First-principles data

clean (110) surface of molybdenum, surface Mo atom (bonded to 10 Mo, and to Cl and Mo of the adsorbate; level with the adsorbate-free surface's top heavy atom; one of 2 alike) beside intact adsorbed MoCl5, surface coverage 0.89 nm⁻² / r2SCAN+rVV10 (remark: may be in another magnetic state; at best metastable, as a reacted form is lower) / smallest bond length d(Mo–Mo): 2.64 Å / longest Mo–Mo bond length: 3.19 Å / molybdenum–chlorine bond distance to the adsorbate: 2.52 Å / Mo–Mo bond distance to the adsorbed species: 2.59 Å